1. Sn2SiGe3Se12 (P1): M06-SX (remark: doubtful: it includes the strain energy of another functional's geometry) enthalpy of mixing ΔH_mix from the C2/c end members SnGe2Se6 and SnSi2Se6 -0.515 meV atom⁻¹